Calculated properties

When the (100) surface of tetragonal ZnYSbO (P4/nmm, No. 129) (film thickness 6.1 Å) is calculated with r²SCAN, the average nearest-neighbor distance is 2.381 angstrom, the slab thickness d between the centres of the outermost atoms is 4.927 angstrom and the shortest interatomic distance is 2.104 angstrom. We ran r²SCAN on the (100) surface of TaW6 (I4/mmm) (6.3 Å film) and found that its average nearest-neighbor distance is 2.582 angstrom, its slab thickness d between the centres of the outermost atoms is 5.026 angstrom and its shortest interatomic distance is 2.526 angstrom. When the (100) surface of monoclinic In₂Ag₂AuPd₂ (C2/m, No. 12) (film thickness 4.6 Å) is calculated with r²SCAN, the average nearest-neighbor distance is 2.724 angstrom, the slab thickness d between the centres of the outermost atoms is 3.609 angstrom and the shortest interatomic distance is 2.649 angstrom. We ran r²SCAN on the (001) surface of MgPd2Ag6 (C2/m) (12.0 Å film) and found that its average nearest-neighbor distance is 2.792 angstrom, its slab thickness d between the centres of the outermost atoms is 10.19 angstrom and its shortest interatomic distance is 2.728 angstrom. When the (11-20) surface of In2AlN3 (P-3m1) (4.7 Å film) is calculated with r²SCAN, the average nearest-neighbor distance is 2.135 angstrom, the slab thickness d between the centres of the outermost atoms is 3.356 angstrom and the shortest interatomic distance is 1.967 angstrom. When a (010)-oriented film of SnNi₂Y₂ (t ≈ 11 Å, outermost Ni atoms replaced with Pt) is calculated with GGA-PBEsol, the average nearest-neighbor distance is 2.630 angstrom, the geometric thickness (center to center of the outermost atoms) is 10.45 angstrom and the minimum distance d_min from a substitution site to any atom in the rest of the slab is 2.381 angstrom. We ran r²SCAN on the (101̄0) surface of rhombohedral ScCaSe₂ (R3̄m, No. 166) (film thickness 3.4 Å) and found that its average nearest-neighbor distance is 2.638 angstrom, its slab thickness d between the centres of the outermost atoms is 3.549 angstrom and its shortest interatomic distance is 2.436 angstrom. When the (110) surface of cubic ZnIrCrTi (F4̄3m, No. 216) (film thickness 8.5 Å) is calculated with GGA-PBEsol, the average nearest-neighbor distance is 2.516 angstrom, the slab thickness d between the centres of the outermost atoms is 6.981 angstrom and the shortest interatomic distance is 2.431 angstrom. We ran GGA-PBEsol on a (100)-oriented film of Mo₄W₅ (t ≈ 9 Å, outermost W atoms replaced with Co) and found that its average nearest-neighbor distance is 2.544 angstrom, its geometric thickness (center to center of the outermost atoms) is 7.428 angstrom and its minimum distance d_min from a substitution site to any atom in the rest of the slab is 2.434 angstrom. We ran r²SCAN+D3(BJ) on a sheet of Zr3TiSe2Te6 (P2/m) (2 layers) and found that its average nearest-neighbor distance is 2.762 angstrom, its geometric thickness (center to center of the outermost atoms) is 10.40 angstrom and its average layer-to-layer distance is 6.665 angstrom. When the (010) surface of monoclinic wolframite-type CuWO4 (P2/c) (11.0 Å film) is calculated with HSE (remark: not the ground state), the average nearest-neighbor distance is 1.839 angstrom, the slab thickness d between the centres of the outermost atoms is 10.17 angstrom and the shortest interatomic distance is 1.730 angstrom. We ran r²SCAN on the (100) surface of Ga3NP2 (I-4m2) (3.6 Å film) and found that its average nearest-neighbor distance is 2.082 angstrom, its slab thickness d between the centres of the outermost atoms is 3.612 angstrom and its shortest interatomic distance is 1.849 angstrom. When the (112̄0) surface of trigonal Mo₂TiSiC₄ (P3m1, No. 156) (film thickness 6.6 Å) is calculated with r²SCAN, the average nearest-neighbor distance is 1.906 angstrom, the slab thickness d between the centres of the outermost atoms is 5.404 angstrom and the shortest interatomic distance is 1.789 angstrom. When the (112̄0) surface of trigonal WTaN (P3m1, No. 156) (film thickness 6.1 Å) is calculated with r²SCAN, the average nearest-neighbor distance is 2.020 angstrom, the slab thickness d between the centres of the outermost atoms is 4.659 angstrom and the shortest interatomic distance is 1.942 angstrom. When the (11-20) surface of RbPtO6I (P312) (10.4 Å film) is calculated with HSE, the average nearest-neighbor distance is 1.958 angstrom, the slab thickness d between the centres of the outermost atoms is 10.26 angstrom and the shortest interatomic distance is 1.753 angstrom. When the (001) surface of Y3Sc2 (C2/c) (8.3 Å film) is calculated with r²SCAN, the average nearest-neighbor distance is 3.197 angstrom, the slab thickness d between the centres of the outermost atoms is 7.082 angstrom and the shortest interatomic distance is 3.033 angstrom.